First-principles data

Mg$_4$AuSn [Pnma, no. 62] | r2SCAN | ΔE$_f$: -0.3 eV/atom
NaZr$_2$V$_3$O$_{12}$ [R-3c, no. 167] | HSE06 | calculated minimum direct band gap: 4.59 eV | bandgap calculated with spin–orbit coupling (SOC): 4.42 eV
K$_2$LiCdCl$_5$ [Cmc2$_1$, no. 36] | r2SCAN+rVV10 | m$_e$* along a: 0.44 mₑ | electron effective mass m$_e$* along the b direction: 0.55 mₑ | electron effective mass along c: 0.63 mₑ
Na$_3$PO$_2$S$_2$ [Pbca, no. 61] | r2SCAN | distance to the convex hull: 4 meV atom⁻¹ | energy of cohesion: 4.01 eV/atom | ρ$_{calc}$: 2.26 g/cm^3